First-principles data

silicon oxycarbide (amorphous, 9 at% C, 0 at% H, model formula Si₄₂C₁₀O₆₄), reaction Si-O + CH3OH → Si-OCH3 + H-O of one molecule with one Si-O bond, pre-reaction complex at one representative 1.67 Å Si–O bond, attacked Si coordinated by 3 O and 1 C, leaving O by 2 Si, Si–O–Si angle 131°
functional: r2SCAN+rVV10
remark: the glass is a bond-switching model; other bonds change too
net charge on the attacked Si by Bader partitioning: 3.09 e
Bader charge on the leaving O atom: -1.62 e
atoms-in-molecules (AIM) net charge of the molecule's oxygen: -1.25 e
Bader charge on the transferred H atom: 0.66 e

Mo (molybdenum) [Im-3m], interstitial O paired with Ta substituting for Mo, 108-site supercell, pair distance 3.76 Å, no shared host neighbors, O coordinated to 4 Mo
functional: DFT-r2SCAN
remark: not checked against measurements
binding energy Eb (positive values indicate an attractive interaction): 0.027 eV

substitutional P on the Si site with added H near the Si₃N₄/Si(001) interface, distance from interface 1 into the Si: 1.2 Å
functional: DFT-r2SCAN
remark: one site in one model; not checked against measurements
energy change on passivation, with atoms exchanged with H₂ molecules and the Fermi level at the centre of the silicon band gap (negative if energy is released): 0.02 eV

diamond cubic silicon [Fd-3m], Cuᵢ–Ge_Si pair, charge 0, spin 1/2, about C2v symmetry, nucleus: Ge with 4 Si at 2.39 to 2.44 Å and 1 Cu at 2.79 Å, part of the defect, 2.79 Å from the atom with the most spin
functional: DD-PBE0 on HSE06 geometries
remark: probably depends on the cell's size; the isotropic part lacks core polarization
isotropic hyperfine coupling A_iso of the ⁷³Ge nucleus: -17.1 MHz
⁷³Ge axial hyperfine parameter b (defined by A∥ = a + 2b): -0.06 MHz